First-principles data

Within harmonic transition-state theory on RPBE//rev-vdW-DF2, the dissociation step Ir(CH₂CHCH₂)(CO)₃(ad) → Ir(CO)₃(ad) + CH₂CHCH₂(ad) on Ir(211) precovered with 2.2 × 10¹⁴ CH₂CHCH₂/cm² (1.82 nm² of surface per periodic cell) (remark: it may split as it lands; only an estimate, as no saddle converged; may be too fast, as any rise to the separated fragments isn't counted) is found to have a decadic logarithm of the forward rate coefficient in s⁻¹ at 200 °C of 7.3, a decadic logarithm of the forward rate coefficient in s⁻¹ at 300 °C of 8.3 and a decadic logarithm of the forward rate coefficient in s⁻¹ at 400 °C of 9.0.
Within harmonic transition-state theory on optB88-vdW//rev-vdW-DF2, the reaction CH3OH* → CH2OH* + H* on Ru(0001) precovered with 5.9 CH3 per nm² (1.02 nm² cell) (remark: the same calculation in rev-vdW-DF2 missed its lab check on clean surfaces' barriers) is found to have a decadic logarithm of the forward rate coefficient in s⁻¹ at 200 °C of 4.8, a decadic logarithm of the forward rate coefficient in s⁻¹ at 300 °C of 6.1, a decadic logarithm of the forward rate coefficient in s⁻¹ at 400 °C of 7.0 and a log10 of the reverse rate constant in s⁻¹ at 300 °C, per site at unit coverages of 4.1.
the transfer of one H atom from adsorbed cyclo[CH₂CHCHCHCHCH] to the Rh(100) surface to leave adsorbed C₆H₆ was studied in harmonic transition-state theory on optB88-vdW//rev-vdW-DF2 (remark: the same calculation in rev-vdW-DF2 missed its lab check on barriers; the saddle is mainly another motion than the bond's breaking), where its decadic logarithm of the forward rate coefficient in s⁻¹ at 200 °C equals 10.1, its decadic logarithm of the forward rate coefficient in s⁻¹ at 300 °C equals 10.5, its decadic logarithm of the forward rate coefficient in s⁻¹ at 400 °C equals 10.8 and its log10 of the reverse rate constant in s⁻¹ at 300 °C, per site at unit coverages equals 2.3.